DFT results

r2SCAN gives lead incorporated on the indium sublattice (PbIn) in Ga2InSc3N6 (Cm, monoclinic) (1 in every 4 substituted) (remark: doubtful: it includes the strain energy of another functional's geometry) a substitution energy of 3.1 eV. r2SCAN predicts that the (0001) IrMn3 surface (P63/mmc, hexagonal) (t_film = 7.9 Å) (remark: doubtful) has a surface energy γ of 2.9 J/m^2. r2SCAN predicts that a neutral O vacancy (site 5 of 5) in Re3MoO12 (P4/mmm) (32-atom cell) has an average outward relaxation of the first-neighbor shell around the defect of 0.098 Å and a greatest distance moved by any host atom of 0.098 Å. PBE+D3(BJ) predicts that a 2D sheet of Bi2Te3 (bismuth telluride) (R-3m, rhombohedral) (3-layer) has a cleavage energy Ecl of 0.5 J/m^2. PBEsol predicts that the (11-20) ZnMgSe2 surface (R3m, rhombohedral) (t_film = 8.2 Å) has a surface energy γ of 0.4 J/m^2. WC predicts that the (0 1 0) CuCoGeSi surface (Pmn21, orthorhombic) (t_film = 11.3 Å) has a DOS near EF (about ±0.2 eV) of 0.615 states/eV per atom. PBE gives the (11-20) WC-type niobium nitride surface (t_film = 8.9 Å) a work function Φ of 4.1 eV. Experimentally, NbN (phase not stated) has a work function of 3.92 eV. PET-OMat-S (machine-learned potential) predicts that a neutral interstitial carbon atom (C_{i}) in La3Si3Sb (P-6m2, hexagonal) (28-atom supercell, referenced to the pure elements) has an E_form of 1.0 eV. revTPSS predicts that the (0 1 0) GaScN2 surface (Pmmn, orthorhombic) (t_film = 9.0 Å) has an EA of 2.5 eV. PBEsol gives Ti2Zr2Si3Ge (P1, triclinic) a lattice parameter a of 3.677 Å, a lattice parameter b of 5.170 Å and a c-axis length of 7.281 Å. GLLB-SC predicts that PtSnS2Se2 (Pm, monoclinic) has a harmonic average of the effective mass of holes over crystal directions of 0.330 m₀. SevenNet-0 (machine-learned potential) predicts that Ti5Hf2N7 (C2/m, monoclinic) has a bulk elastic modulus of 276 GPa. optB86b-vdW gives the (0 0 1) orthorhombic calcium bromide surface (t_film = 4.3 Å) an ionisation energy of 7.5 eV. PBE gives the (11-20) face of Sr2NF (strontium nitride fluoride) (R-3m, rhombohedral) (t_film = 5.7 Å) a mean nearest-neighbor separation of 2.470 Å, a slab thickness between the outermost nuclei of 3.636 Å and a minimum interatomic distance of 2.387 Å. PBE predicts that In2GeSiO7 (Cm, monoclinic) has a cell volume per atom of 13 Å3/atom. PET-OMat-S (machine-learned potential) predicts that NbTa2Ti3C6 (C2/m, monoclinic) has a bulk elastic modulus of 272 GPa. r2SCAN gives tin incorporated on the antimony sublattice (SnSb) (site 4 of 5) in Ga4In2AsSb5 (Pm, monoclinic) (with 20% tin) a lattice parameter a of 7.542 Å, a lattice parameter b of 4.324 Å, a c-axis length of 10.94 Å, a mean dopant-site bond length (CN = 4) of 2.750 Å and a change in average atomic volume of -0.584 %. LDA predicts that TiZrN2 (R-3m, rhombohedral) has a lattice parameter a of 3.085 Å, a c-axis length of 15.06 Å, a density of 6.705 g/cm³, a mean nearest-neighbor separation of 2.154 Å and a minimum interatomic distance of 2.129 Å. PBEsol gives the (11-20) AlGaScN3 surface (P3m1, trigonal) (t_film = 9.7 Å) an ionisation energy of 4.6 eV. PBEsol predicts that a neutral oxygen monovacancy (VO) (site 3 of 4) in Si3GeO8 (C2, monoclinic) (48-atom supercell, referenced to the pure elements) has an E_form of 5.2 eV. PET-OMAD-S (machine-learned potential) gives the (10-10) surface of HfNbC2 (R-3m) (5.5 Å film) a surface energy γ of 3.8 J/m^2. PBEsol gives the (110) surface of MoTi (Pm-3m) (11.1 Å film) a mean nearest-neighbor separation of 2.650 Å, a slab thickness between the outermost nuclei of 8.700 Å and a minimum interatomic distance of 2.630 Å. LDA predicts that a neutral gallium monovacancy (VGa) in CuAu-type GaInAs2 (32-atom supercell, referenced to the pure elements) has an E_form of 3.3 eV. PBEsol predicts that AlGaInN3 (Cm, monoclinic) has a bulk elastic modulus of 171 GPa.